Relaxed structures from a DFT study of the step N2H4 → NH2* + NH2* (N2H4 dissociates at its N-N bond) on bare Rh(111)

They can include metastable forms, forms that only their symmetry keeps from distorting, and reference structures, such as a clean host or a free molecule. Many lattices were held, and may come from another functional. Learned potentials proposed many of the starting structures, and made any amorphous part.

A slab (4 H, 2 N and 64 Rh atoms), relaxed in r2SCAN+rVV10 with the first 32 atoms held:
70
Lattice="10.7142 0 0 -5.3571 9.2788 0 0 0 19" pbc="T T F"
Rh 0 1.546 4.75
Rh 2.679 1.546 4.75
Rh 5.357 1.546 4.75
Rh 8.036 1.546 4.75
Rh -1.339 3.866 4.75
Rh 1.339 3.866 4.75
Rh 4.018 3.866 4.75
Rh 6.696 3.866 4.75
Rh -2.679 6.186 4.75
Rh 0 6.186 4.75
Rh 2.679 6.186 4.75
Rh 5.357 6.186 4.75
Rh -4.018 8.506 4.75
Rh -1.339 8.506 4.75
Rh 1.339 8.506 4.75
Rh 4.018 8.506 4.75
Rh 1.339 0.773 6.937
Rh 4.018 0.773 6.937
Rh 6.696 0.773 6.937
Rh 9.375 0.773 6.937
Rh 0 3.093 6.937
Rh 2.679 3.093 6.937
Rh 5.357 3.093 6.937
Rh 8.036 3.093 6.937
Rh -1.339 5.413 6.937
Rh 1.339 5.413 6.937
Rh 4.018 5.413 6.937
Rh 6.696 5.413 6.937
Rh -2.679 7.732 6.937
Rh 0 7.732 6.937
Rh 2.679 7.732 6.937
Rh 5.357 7.732 6.937
Rh 2.687 0.01 9.084
Rh 5.363 0.008 9.104
Rh 10.706 0.002 9.094
Rh 1.352 2.327 9.086
Rh 6.683 2.321 9.103
Rh 9.366 2.321 9.085
Rh 0.008 4.649 9.084
Rh 2.685 4.648 9.104
Rh 5.348 4.634 9.099
Rh 8.027 4.642 9.094
Rh -1.327 6.967 9.086
Rh 4.005 6.96 9.103
Rh 6.688 6.96 9.086
Rh 2.669 9.274 9.099
Rh 4.03 2.33 9.151
Rh 1.352 6.969 9.151
Rh 2.657 1.546 11.249
Rh 8.083 1.579 11.222
Rh 1.279 3.846 11.233
Rh -1.348 3.88 11.248
Rh -0.022 6.185 11.249
Rh 5.404 6.219 11.222
Rh -4.026 8.519 11.248
Rh -1.4 8.485 11.233
Rh -0.001 1.549 11.252
Rh 6.711 3.884 11.261
Rh -2.68 6.188 11.252
Rh 4.032 8.524 11.261
Rh 5.347 1.549 11.371
Rh 4.006 3.873 11.371
Rh 2.668 6.188 11.371
Rh 1.327 8.513 11.371
N 6.057 0.417 12.936
N 3.379 5.056 12.936
H 5.344 0.001 13.53
H 6.775 0.834 13.524
H 2.665 4.64 13.53
H 4.096 5.473 13.524

A slab (4 H, 2 N and 64 Rh atoms), relaxed in rev-vdW-DF2 with the first 32 atoms held:
70
Lattice="10.7142 0 0 -5.3571 9.2788 0 0 0 19" pbc="T T F"
Rh 0 1.546 4.75
Rh 2.679 1.546 4.75
Rh 5.357 1.546 4.75
Rh 8.036 1.546 4.75
Rh -1.339 3.866 4.75
Rh 1.339 3.866 4.75
Rh 4.018 3.866 4.75
Rh 6.696 3.866 4.75
Rh -2.679 6.186 4.75
Rh 0 6.186 4.75
Rh 2.679 6.186 4.75
Rh 5.357 6.186 4.75
Rh -4.018 8.506 4.75
Rh -1.339 8.506 4.75
Rh 1.339 8.506 4.75
Rh 4.018 8.506 4.75
Rh 1.339 0.773 6.937
Rh 4.018 0.773 6.937
Rh 6.696 0.773 6.937
Rh 9.375 0.773 6.937
Rh 0 3.093 6.937
Rh 2.679 3.093 6.937
Rh 5.357 3.093 6.937
Rh 8.036 3.093 6.937
Rh -1.339 5.413 6.937
Rh 1.339 5.413 6.937
Rh 4.018 5.413 6.937
Rh 6.696 5.413 6.937
Rh -2.679 7.732 6.937
Rh 0 7.732 6.937
Rh 2.679 7.732 6.937
Rh 5.357 7.732 6.937
Rh 2.683 0.009 9.097
Rh 5.36 0.008 9.114
Rh 10.705 0.004 9.104
Rh 1.349 2.326 9.098
Rh 6.683 2.321 9.113
Rh 9.367 2.323 9.097
Rh 0.005 4.649 9.097
Rh 2.682 4.647 9.114
Rh 5.346 4.636 9.109
Rh 8.026 4.643 9.104
Rh -1.33 6.965 9.098
Rh 4.005 6.96 9.113
Rh 6.688 6.962 9.097
Rh 2.668 9.275 9.109
Rh 4.029 2.33 9.162
Rh 1.35 6.97 9.162
Rh 8.079 1.577 11.239
Rh 5.4 6.217 11.24
Rh -0.003 1.549 11.271
Rh 2.656 1.546 11.27
Rh 1.282 3.847 11.25
Rh -1.35 3.878 11.269
Rh 6.706 3.881 11.277
Rh -2.681 6.188 11.271
Rh -0.023 6.185 11.27
Rh -4.028 8.518 11.269
Rh -1.397 8.486 11.25
Rh 4.028 8.521 11.277
Rh 5.348 1.547 11.385
Rh 4.005 3.873 11.385
Rh 2.669 6.186 11.385
Rh 1.327 8.513 11.385
N 6.051 0.412 12.962
N 3.372 5.052 12.962
H 6.776 0.834 13.554
H 2.65 4.631 13.558
H 4.097 5.473 13.555
H -0.028 9.27 13.558

A slab (4 H, 2 N and 64 Rh atoms), relaxed in PBEsol with the first 32 atoms held:
70
Lattice="10.7142 0 0 -5.3571 9.2788 0 0 0 19" pbc="T T F"
Rh 0 1.546 4.75
Rh 2.679 1.546 4.75
Rh 5.357 1.546 4.75
Rh 8.036 1.546 4.75
Rh -1.339 3.866 4.75
Rh 1.339 3.866 4.75
Rh 4.018 3.866 4.75
Rh 6.696 3.866 4.75
Rh -2.679 6.186 4.75
Rh 0 6.186 4.75
Rh 2.679 6.186 4.75
Rh 5.357 6.186 4.75
Rh -4.018 8.506 4.75
Rh -1.339 8.506 4.75
Rh 1.339 8.506 4.75
Rh 4.018 8.506 4.75
Rh 1.339 0.773 6.937
Rh 4.018 0.773 6.937
Rh 6.696 0.773 6.937
Rh 9.375 0.773 6.937
Rh 0 3.093 6.937
Rh 2.679 3.093 6.937
Rh 5.357 3.093 6.937
Rh 8.036 3.093 6.937
Rh -1.339 5.413 6.937
Rh 1.339 5.413 6.937
Rh 4.018 5.413 6.937
Rh 6.696 5.413 6.937
Rh -2.679 7.732 6.937
Rh 0 7.732 6.937
Rh 2.679 7.732 6.937
Rh 5.357 7.732 6.937
Rh 2.684 0.01 9.066
Rh 5.36 0.007 9.084
Rh 10.706 0.002 9.072
Rh 1.349 2.326 9.066
Rh 4.028 2.33 9.125
Rh 6.683 2.32 9.086
Rh 9.367 2.321 9.065
Rh 0.006 4.649 9.066
Rh 2.682 4.647 9.084
Rh 5.347 4.635 9.083
Rh 8.027 4.641 9.072
Rh -1.33 6.966 9.067
Rh 1.349 6.969 9.125
Rh 4.005 6.96 9.086
Rh 6.688 6.961 9.066
Rh 2.668 9.274 9.083
Rh 0 1.549 11.206
Rh 2.657 1.546 11.208
Rh 8.084 1.579 11.184
Rh 1.281 3.846 11.193
Rh -1.347 3.878 11.205
Rh 6.713 3.883 11.219
Rh -2.678 6.188 11.206
Rh -0.022 6.185 11.208
Rh 5.406 6.219 11.184
Rh -4.025 8.518 11.205
Rh -1.397 8.485 11.193
Rh 4.034 8.523 11.219
Rh 5.352 1.546 11.314
Rh 4.008 3.876 11.317
Rh 2.673 6.185 11.314
Rh 1.329 8.515 11.317
N 6.054 0.415 12.865
N 3.376 5.054 12.865
H 6.78 0.838 13.456
H 2.651 4.631 13.458
H 4.101 5.477 13.456
H -0.027 9.271 13.458
